Computed values

* wurtzite AlN (P63mc), Si on N's site, charge +2, spin 3/2, about C3v symmetry, nucleus: N with 4 Al at 1.86 to 1.91 Å, 2.94 Å from the atom with the most spin, mean of 3 alike: HSE06 site-projected net spin of p character (PAW sphere) 0.070 electrons
* monoclinic ZrO₂ (P21/c) alloyed with Sn at 6.25% of the metal sites, 0 GPa, Zr₃₀Sn₂O₆₄ quasirandom supercell, single configuration: r2SCAN+rVV10 CN_eff(Sn) 6.5, average bond length l_av of Sn 2.113 Å, CN_eff(Zr) 6.7, average bond length l_av of Zr 2.141 Å, CN_eff(O) 3.4, average bond length l_av of O 2.141 Å
* the aqueous conversion of [Mn(NH3)6]³⁺ (octahedral, quintet) to [Mn(NH3)6]³⁺ (octahedral, triplet): LC-ωPBE-D3(BJ)/SMD//B3LYP-D4 with no outer waters (remark: not checked against measurements) standard free energy change ΔG° at 25 °C 16.7 kJ/mol
* Ge(111) surface with each topmost Ge atom bonded to one H atom, etch step (*Ge)3Ge(OH) + HF(g) → (*Ge)2GeF(OH) + *GeH (HF breaking the Ge-Ge back bond), supercell cross-section 1.25 nm²: HSE06-D3(BJ)//r2SCAN+rVV10 with a ωB97M-V cluster correction (remark: r2SCAN+rVV10 missed its lab check on barriers; a structure isn't fully relaxed) E_TS (relative to separated reactants) 1.86 eV
* amorphous indium-gallium oxide (1:5 In:Ga), Ga atom (bonded to 4 O; 2.78 Å from the defect) at interstitial H (charge -1; as a hydroxyl; nearest metals Ga at 2.6 Å, Ga at 2.6 Å, Ga at 2.7 Å, Ga at 2.8 Å and Ga at 2.8 Å): r²SCAN (remark: such values missed their lab check; a learned potential made the glass; metals trap two of the electrons, and in HSE06 such forms are almost never as stable as charge +1; includes a lasting rearrangement of the glass) ⁷¹Ga quadrupole coupling C_Q (eQV_zz/h) 24.0 MHz, EFG asymmetry parameter η 0.78
* OH-covered wurtzite ZnO(0001) with 5.6 bridging OH groups per nm², reaction O-H* + WF6 → O-WF5* + HF (first ligand exchange), periodic surface cell, 1.08 nm²: r2SCAN+rVV10 (remark: not checked against measurements; the polar slab has an unscreened field) energy of reaction between isolated reactants and isolated products -1.65 eV, reaction energy at the most stable site found, from separated reactants to separated products -1.74 eV, energy of the adsorbed products relative to the separated reactants, before desorption -2.51 eV, E_des of the gaseous product 0.86 eV
* Si₂₇C₁₈O₄₅H₅₄ model of organosilicate glass (SiCOH) with a methyl-to-silicon ratio of 2:3, one N2 molecule, bottleneck of one cell, d(center–nearest atom) = 2.03 Å in the unperturbed host, guest–host d_min = 2.57 Å for N···H: rev-vdW-DF2 on r2SCAN+rVV10 geometries (remark: not checked against measurements; the glass is a bond-switching model; what the saddle joins is unconfirmed; one of the path's saddles is unconfirmed, so the barrier may be too low; the top is approximate, as no saddle converged) permeation activation energy E_P (maximum along the most favorable pathway through the glass, measured from the free gas) 0.10 eV, overall diffusion barrier along the optimal minimum-energy path (MEP) through the glass, referenced to the lowest-energy site 0.30 eV
* gaseous TaH2F2, name: difluorodihydridotantalum: B2GP-PLYP-D3(BJ)//ωB97X-D3(BJ) (remark: not checked against measurements; a ground state's spin is unsure) AEA 0.69 eV, vertical detachment energy of the anion 1.30 eV
* the aqueous cleavage of the Si-O bond of SiF3-OSO2OH (a cluster model of SiO2 in sulfuric acid) by HF, 3 further explicit waters, etchant at 1 mol/L, an alternative to the lowest path found, associative path: ωB97M-V/C-PCM//B3LYP-D4 (remark: this method missed its lab check) Gibbs free energy barrier at 25 °C (largest rise from the reactants or any preceding minimum) 28.6 kJ/mol
* the gas-phase dissociative ionization e⁻ + CrO2H(OiPr) → CrO2H + OiPr⁺ (rearranged) + 2 e⁻: B2GP-PLYP-D3(BJ)//ωB97X-D3(BJ) (remark: not checked against measurements; the double hybrid and the other functionals disagree; spin-contaminated) thermodynamic threshold energy at 0 K 11.90 eV
* clean Mo(110) surface, reaction Mo(NtBu)2(NMe2)2 → Mo(NtBu)(NMe2)2* + NtBu* (Mo(NtBu)2(NMe2)2 = bis(tert-butylimido)bis(dimethylamido)molybdenum) at a full inhibitor layer of 3-hexyne (bound by hexyne → C6H9* + ½ H2; 3.3 per nm²), lateral cell area 1.54 nm², under 10 Pa of gas: transition-state theory on rev-vdW-DF2//r2SCAN+rVV10 (remark: not checked against measurements; from a constrained structure, not a true saddle; its electronic state is in doubt; with estimated vibrations) log10 of the rate constant from the adsorbed state in s⁻¹ at 250 °C -50.9
* Si (silicon), carbon in an interstitial position (Cᵢ), charge -1, Cs symmetry, local vibrational mode: the highest of 2: PBEsol at r2SCAN's lattice harmonic wavenumber for a supercell of 64 lattice sites with single-k-point sampling 996 cm⁻¹
* gas-phase dissociative electron attachment e⁻ + SnMe2(tBu) → SnMe2⁻ + tBu: B2GP-PLYP-D3(BJ)//ωB97X-D3(BJ) (remark: not checked against measurements) thermodynamic threshold energy at 0 K 0.57 eV
* the aqueous cleavage of the Si-Br bond of SiH3-Br by F⁻, 3 further explicit waters, etchant at 1 mol/L, associative path: PBE0-D3(BJ)/SMD//B3LYP-D4 (remark: this method missed its lab check; rough, as its top isn't a saddle) Gibbs free energy barrier at 25 °C (largest rise from the reactants or any preceding minimum) 30.7 kJ/mol, log10 of the Eyring rate constant per bond (s⁻¹) at 25 °C and 1 M etchant 7.4
* gas-phase reaction ZrMe3 → ZrMe2 + Me: PBE0-D3(BJ) (remark: not checked against measurements; a ground state's spin is unsure) bond-breaking enthalpy at 298 K 310.2 kJ/mol, entropy of reaction at 298 K and 1 bar 134 J/(mol K)
* gas-phase reaction MoOF4 + Si(OH)2(OSiH3)2 → Mo(OSi(OH)(OSiH3)2)(OH)F4, second reactant: a molecular model of a geminal silanol; surface modeled: silica: transition-state theory with Eckart tunneling on PW6B95-D3(BJ)//ωB97X-D3(BJ) (remark: not checked against measurements) log10(k_∞/cm³ molecule⁻¹ s⁻¹) at 100 °C -27.3, log10(k_∞/cm³ molecule⁻¹ s⁻¹) at 200 °C -25.1, log10(k_∞/cm³ molecule⁻¹ s⁻¹) at 300 °C -23.6, log10(k_∞/cm³ molecule⁻¹ s⁻¹) at 400 °C -22.5